First-principles data

| crystal | case | method | remark | adiabatic electron affinity (the anion is in loosely held pieces) [eV] | anion vertical detachment energy (the anion is in loosely held pieces) [eV] |
|---|---|---|---|---|---|
| gaseous CuCl(thf) | name: chloro(tetrahydrofuran)copper | B2GP-PLYP-D3(BJ)//ωB97X-D3(BJ) | not checked against measurements | 0.10 | 1.71 |